LDA run on orthorhombic TaTe2 (Fmm2) finished: density of states within about 0.2 eV of the Fermi energy = 0.946 states/eV per atom, average band velocity magnitude at EF = 2.574 10⁵ m/s